When MgCd5 (P-62m) is calculated with LAK (remark: doubtful: it includes the strain energy of another functional's geometry), the mixing enthalpy (reference states: Cd and Mg, both in space group P63/mmc) is -10.17 meV atom⁻¹.